{"compound": "a free-standing (100) film of 8 cation layers cut from tetragonal (P42/nmc) HfO2", "system": "indexed on a 3.6 × 3.6 × 5.2 Å cell, with 1 × (O replaced by 2 F) on each face per 37 Å² cell", "method": "r2SCAN+rVV10", "remark": "not checked against measurements; it may have no barrier to the lower form; only metastable", "relative energy (vs. this slab's lowest-energy structure found) [meV per cation]": 42, "abs. face-to-face vacuum-level offset [eV]": 0.00}
{"compound": "beta-Ga2O3", "space_group": "C2/m, monoclinic", "system": "Pb_Ga, charge 0, spin 1/2, on the Ga site with 6 O at a mean 2.00 Å, about Cs symmetry, nucleus: Ga with 6 O at 1.92 to 2.08 Å, 6.13 Å from the atom with the most spin, mean of 2 alike", "method": "HSE06", "remark": "this charge is never the stable one; the isotropic part lacks core polarization", "gallium-69 contact hyperfine constant [MHz]": 11.1, "anisotropic part (A∥ − a_iso)/2 of the ⁶⁹Ga hyperfine interaction [MHz]": 0.19}
{"compound": "monoclinic O2Zr", "space_group": "P2_1/c, monoclinic", "system": "v_O-Sc_Zr associate, charge -1, on the O site with 4 Zr at 2.15 to 2.27 Å, atom: Sc with 6 O at 2.05 to 2.30 Å, part of the defect", "method": "PBEsol ΔSCF on r2SCAN geometries", "remark": "such values missed their lab check, which had only other elements", "Sc 2p core-level shift with respect to Sc_Zr in the -1 charge state [eV]": -0.70}
{"compound": "a-In–Ga–Zn–O with cation ratio In:Ga:Zn = 1:3:2", "system": "Ga atom (bonded to 5 O; to 4 O without the defect; 3.90 Å from the defect) at an O vacancy holding one H (charge +1; as H on metal; the missing O was bonded to 2 Ga and 1 Zn; nearest metals Ga at 1.8 Å, Zn at 2.0 Å, Ga at 2.8 Å, Zn at 3.3 Å and Ga at 3.5 Å)", "method": "r²SCAN", "remark": "not checked against measurements; a learned potential made the glass; includes a lasting rearrangement of the glass; without the cell's charged background, about 0.2 eV higher per unit of positive charge; with the core hole its sign may differ", "initial-state Ga 1s core-level binding energy shift relative to the Ga average in the defect-free film [eV]": 0.56, "Ga 1s binding energy shift in the initial-state approximation, relative to the same atom without the defect [eV]": 0.34}
{"compound": "one He atom on free-standing graphene with a divacancy whose 4 rim atoms each carry one H", "method": "transition-state theory on RPBE-D3(0) on r2SCAN+rVV10 geometries", "remark": "not checked against measurements; rough, by a factor of ten or more; no tunnelling", "log₁₀ of the per-pore translocation rate in s⁻¹ from gas at 25 °C and 1 bar": -24.7, "log₁₀ of the per-pore translocation rate in s⁻¹ from gas at 400 °C and 1 bar": -7.2}
{"compound": "single Cr adatom on bare CoSi2(111), ending in a Si-Co-Si trilayer", "method": "transition-state theory on r2SCAN+rVV10", "remark": "this method missed its lab check on barriers; functionals disagree on its spin", "rate constant k_hop(25 °C) per path, easiest direction [s⁻¹]": 2.3e-07, "rate constant k_hop(100 °C) per path, easiest direction [s⁻¹]": 0.0020, "rate constant k_hop(250 °C) per path, easiest direction [s⁻¹]": 60, "rate constant k_hop(400 °C) per path, easiest direction [s⁻¹]": 18000}
{"compound": "bare NiAl(110) surface", "system": "ordered monolayer of the phosphonic acid C2H7O3P (R-PO(OH)2 → RPO3H* + ½ H2, R = ethyl), Γ = 3.46 molecules nm⁻², 2/cell", "method": "optB88-vdW on rev-vdW-DF2 geometries", "remark": "not checked against measurements; noisy by about 0.05 eV", "work function of the surface without the monolayer [eV]": 4.89}
{"compound": "amorphous InGaZnO4", "system": "reaction In-O + H2S → In-SH + H-O of one molecule with one In-O bond, at one 2.09 Å bond picked for a low transition state, with the attacked In bonded to 5 O, and the leaving O to 1 Zn and 2 In at angles of 93° and 132° to the bond, before the molecule comes", "method": "r2SCAN+rVV10", "remark": "a learned potential made the glass", "net atomic charge on the attacked In (Bader) [e]": 1.92, "AIM charge on the departing oxygen atom [e]": -1.24}
{"compound": "the reaction CH3CH(CH3)OH* → CH3CH(CH2)OH* + H* on Rh(111) precovered with 3.0 CH2CHCH2 per nm²", "system": "1.01 nm² cell", "method": "harmonic transition-state theory on optB88-vdW//rev-vdW-DF2", "remark": "the same calculation in rev-vdW-DF2 missed its lab check on clean surfaces' barriers; any barrier to entering the layer is left out; may be too fast, as any rise to the separated fragments isn't counted", "log10 of the reactive sticking coefficient at 300 °C, neglecting site blocking by the layer": -4.6}
{"compound": "surface step Ir(CH2CHCHCH2)* + O* → Ir* + CH2CHCH(CH2)O* on the Ir(100) surface", "method": "rev-vdW-DF2", "remark": "this method missed its lab check; the saddle is only one stage's, and another may be higher; DFT didn't follow the whole path", "activation energy relative to the separately adsorbed reactants [eV]": 1.75}
{"compound": "rutile GeO2", "space_group": "P4_2/mnm, tetragonal", "system": "Cr_Ge, charge +1, spin 1/2, about D2h symmetry, nucleus: O with 1 Cr at 1.84 Å and 2 Ge at 1.90 to 1.96 Å, 1.84 Å from the atom with the most spin, mean of 4 alike", "method": "HSE06", "a_iso(¹⁷O) [MHz]": 9.43, "A_dip(¹⁷O) (A∥ = A_iso + 2A_dip) [MHz]": 11.0, "¹⁷O C_Q [MHz]": 3.63, "quadrupolar asymmetry parameter η_Q": 0.19, "site spin magnetisation (Voronoi-cell integration) [electrons]": -0.060, "N_s↑ − N_s↓ in the atom's PAW sphere [electrons]": -0.002}
{"compound": "CH3C(O)CHC(CH2)O(ads) → CH3CCHC(CH2)O(ads) + O(ads) on Al/Cu-terminated θ-CuAl2(101)", "method": "optB88-vdW//rev-vdW-DF2", "remark": "not checked against measurements", "energy of reaction with all species adsorbed separately [eV]": -1.05}
{"compound": "polar orthorhombic (Pca21) ZrO2 with La on 3.12% of the cation sites and Cl on 1.56% of the anion sites", "system": "no applied stress, Zr31LaO63Cl quasirandom supercell (one configuration), homogeneous reversal via polar-spacer layer interchange", "method": "r2SCAN+rVV10", "remark": "the band's highest image may be no saddle; another path to the same state is lower", "volume per cation at the transition state [Å^3]": 37.62, "calculated energy gap (at the transition state) [eV]": 4.59}
{"compound": "β-N4Si3", "system": "Rh_i, charge -2, spin 1/2, about C3h symmetry, nucleus: Rh with 3 Si at 2.45 to 2.47 Å and 3 N at 2.55 to 2.58 Å, part of the defect and with the most spin", "method": "PBEsol on HSE06 geometries", "remark": "transition-metal guests' couplings missed their lab check; this charge is never the stable one; the orbital term is left out, and may be large", "anisotropic ¹⁰³Rh hyperfine constant b (A∥ = a + 2b) [MHz]": 0.70}
{"compound": "ZB AsGa", "system": "Al_i, charge state +1", "method": "r2SCAN + T-matrix", "remark": "not checked against measurements; the defect's scattering is probably a little low; a charged defect's resonance can depend on the cell's size", "lowest resonant phonon-scattering frequency, sharp or broad, from the scattering phase shifts [THz]": 1.7}
{"compound": "regular Si-O bond near the interface of SiO2 on the polar faces of 4H-SiC", "system": "1.7 Å into the amorphous SiO2 from interface 1, the Si face, (0001), of 4H-SiC against SiO2, total charge 0, reaction: among the atoms of Si-O + HF, a step that breaks F-H and forms Si-F and O-H", "method": "RPBE", "remark": "one path at one site in one model; a more direct path may be much lower; not checked against measurements", "TS energy referenced to the separated reactants, neutral site and gas-phase HF [eV]": 1.93}